Cu$_{2}$CdGeS$_{3}$Se [Cm, #8], (010)-oriented surface, thickness t = 7.8 Å; DFT-HSE06; surface energy: 0.47 J/m2
C40 TaSi2 [P6422], (11-20) surface, 10.3 Å film; DFT (LDA); work function: 4.27 eV; vs measured: TaSi2 (P6222): work function = 4.71 eV (298 K)
Nb$_{5}$IrRh$_{4}$ [P4/mmm, #123]; r²SCAN+D3(BJ); formation energy: -0.49 eV/atom
PtTe [R-3m, #166], arsenic-for-tellurium substitution (As$_{\mathrm{Te}}$), sublattice concentration 1/14; r²SCAN+D3(BJ); lattice constant a: 3.943 Å; lattice constant c: 20.08 Å; mean distance from the doped site to its 3 nearest neighbours: 2.432 Å; change in volume per atom: -1.200 %
NiI$_{3}$ [R-3, #148]; PBEsol+DMFT; largest lasting moment of a d shell in the paramagnet: 0.468 μB; largest instantaneous moment of a d shell: 1.088 μB; mass enhancement of the quasiparticles: 1.468
Sc$_{2}$MnRh$_{3}$ [P-3m1, #164]; PET-OMat-S (machine-learned potential); shear modulus (Hill average): 63.91 GPa; Young's modulus (Hill average): 165.6 GPa; elastic constant C11: 221.6 GPa; elastic constant C12: 92.04 GPa; elastic constant C13: 88.96 GPa; elastic constant C33: 228.9 GPa
RhGe [Pnma, #62], (001)-oriented surface, thickness t = 9.7 Å; DFT-r2SCAN (remark: doubtful: it includes the strain energy of another functional's geometry); surface energy: 1.72 J/m2
H$_{2}$MnP$_{2}$O$_{7}$ [C2/c, #15], germanium-for-phosphorus substitution (Ge$_{\mathrm{P}}$), sublattice concentration 1/8; DD-r²SCANH (remark: doubtful); calculated widest gap near the Fermi level: 3.632 eV
CsO$_{3}$Cl [R3m, #160], (11-20)-oriented surface, thickness t = 9.5 Å; DFT-r2SCAN; ionization energy: 6.65 eV
CdHg$_{2}$STe$_{2}$ [Imm2, #44], (100)-oriented surface, thickness t = 4.5 Å; DFT-HSE06; electron affinity: 3.85 eV
ZrTeHI [R3m], sheet, 4 layers; r²SCAN+D3(BJ); cleavage energy: 0.51 J/m2
YIr$_{2}$GaSi [P4/nmm, #129], lutetium-for-yttrium substitution (Lu$_{\mathrm{Y}}$), sublattice concentration 1/8; DFT-PBEsol; density of states within about 0.4 eV of the Fermi level: 0.459 states/eV per atom
NiSbAs [Pmn2$_{1}$, #31]; SCAN+rVV10; calculated band gap: 0.00 eV
ordered BaCoSi$_{0.75}$Ge$_{0.25}$ [I4mm, #107]; SOGGA (remark: doubtful: it includes the strain energy of another functional's geometry); energy of mixing from BaCoSi and BaCoGe in the P4/nmm structure: 0.356 meV/atom
Zr$_{3}$In$_{2}$Al [P4/mmm, #123], neutral antisite aluminum on the zirconium sublattice (Al$_{\mathrm{Zr}}$) (next to 8 In and 4 Zr), relative to the pure elements, supercell of 24 atoms; PET-OMat-S (machine-learned potential); formation energy: 0.44 eV
Sc2ZnGa [P4/mmm]; TM; density of states within about 0.4 eV of the Fermi level: 0.623 states/eV per atom
TiCo6Al5 [Cmmm]; DFT-PBEsol; elastic Debye temperature: 568.7 K
BaLa$_{2}$Co [R-3m, #166], (11-20)-oriented surface, thickness t = 4.0 Å; DFT-r2SCAN; surface energy: 0.62 J/m2
CrHg$_{5}$O$_{6}$ [C2/c, #15], neutral oxygen vacancy (V$_{\mathrm{O}}$) (site 3 of 3), periodic cell with 24 atoms; DFT-r2SCAN; mean outward shift of the defect site's first shell of neighbours: -0.342 Å; largest shift of a host atom: 0.539 Å
trirutile Ta$_{2}$VO$_{6}$, niobium-for-vanadium substitution (Nb$_{\mathrm{V}}$), sublattice concentration 1/4; DFT-r2SCAN (remark: not the ground state); net spin moment of the cell: 8 μB; largest spin moment on one atom: 2.221 μB
TiTa2Si2Ge4 [C2]; PET-MAD-S 1.6 (machine-learned potential); bulk modulus: 140 GPa
alpha-SnO [P4/nmm, #129], thallium-for-tin substitution (Tl$_{\mathrm{Sn}}$), doped with 5% thallium; OFR2; density of states within about 0.4 eV of the Fermi level: 0.079 states/eV per atom
ordered Hf$_{0.75}$Zr$_{0.25}$S$_{0.5}$Se$_{1.5}$, neutral selenium vacancy (V$_{\mathrm{Se}}$) (site 6 of 6) in a sheet, periodic cell with 36 atoms; DFT (LDA); work function: 5.10 eV
Rb$_{2}$WF$_{4}$Cl$_{2}$ [C2/m, #12], (010)-oriented surface, thickness t = 9.2 Å; PET-MAD-S 1.6 (machine-learned potential); surface energy: 0.37 J/m2
HfZrTiNi [I4/mmm]; MS1 (remark: doubtful: it includes the strain energy of another functional's geometry); formation energy: -0.18 eV/atom
InSbTe$_{2}$ [R-3m, #166], (10-10)-oriented surface, thickness t = 3.8 Å; WC; work function: 4.62 eV
Ta$_{5}$Pd [P4/mmm, #123], (110)-oriented surface, thickness t = 7.0 Å; DFT-PBEsol; work function: 4.68 eV
Ga3AlAsSb3 [P1], Te substituting for Sb (site 2 of 3), 1 in 12; DFT-r2SCAN; calculated gap between filled and empty levels: 0.000 eV
FeCoB$_{2}$ [Amm2, #38]; RPA@PBEsol (remark: doubtful: it includes the strain energy of another functional's geometry); energy of mixing from FeB and CoB in the Cmcm structure: 10.80 meV/atom
CaScTiPt2 [I-4m2]; rev-vdW-DF2; density of states within about 0.2 eV of the Fermi level: 0.861 states/eV per atom
FeCoPt2O6 [Cmmm]; vdW-DF; density of states within about 0.4 eV of the Fermi level: 0.500 states/eV per atom; spin polarisation near the Fermi level: -78.57 %; largest spin moment on one atom: 3.784 μB
ordered Cs$_{0.5}$Na$_{0.5}$CdSb [P-3m1, #164], (11-20)-oriented surface, thickness t = 4.8 Å; DFT-r2SCAN; ionization energy: 3.71 eV